Calculated properties

BrC2Sc2Ta (space group P6_3/mmc, hexagonal) | r2SCAN | E_form: -1.1 eV/atom